Calculated properties

crystal, symmetry, case, method, remark, isotropic ⁶¹Ni hyperfine interaction [MHz]
monoclinic ZrO2, "P2_1/c, #14", "Ni(Zr) center, charge -2, spin 1, about C1 symmetry, nucleus: Ni with 5 O at 1.98 to 2.27 Å, part of the defect and with the most spin", PBEsol on HSE06 geometries, "transition-metal guests' couplings missed their lab check; much of the isotropic part may be the PAW potential's error; the orbital term is left out, and may be large", 57.3